First-principles data

orthorhombic SrScCuSSe2 [#63], (110) slab, t_film = 11.2 Å by r²SCAN → surface energy σ 0.67 J m⁻²
monoclinic La5Ga2 [#15], (100) slab, t_film = 8.0 Å by vdW-DF-cx (remark: doubtful: it includes the strain energy of another functional's geometry) → surface energy σ 1.16 J m⁻²
tetragonal ordered Ga0.2Al0.8As [#119], (100) slab, t_film = 4.0 Å by PBEsol → surface energy σ 0.65 J m⁻²
Cs2InBiI6 [R-3], (10-10) surface, 10.2 Å film by r²SCAN+D3(BJ) → surface energy σ 0.20 J m⁻²
tetragonal Sc3GeN [#127], (101) slab, t_film = 7.1 Å by N12 (remark: doubtful: it includes the strain energy of another functional's geometry) → surface energy σ 1.71 J m⁻²
monoclinic ordered SrS0.8Se0.2 [#12], (100) slab, t_film = 12.3 Å by r²SCAN → surface energy σ 1.22 J m⁻²
MgO [P63mc], (11-20) surface, 8.1 Å film by MACE-MPA-0 (machine-learned potential) → surface energy σ 1.37 J m⁻²; vs experiment: MgO (Fm-3m): mean surface energy 1 J/m² (298 K)
Ru2PtNi [R3m], (11-20) surface, 8.0 Å film by SOGGA (remark: doubtful: it includes the strain energy of another functional's geometry) → surface energy σ 2.98 J m⁻²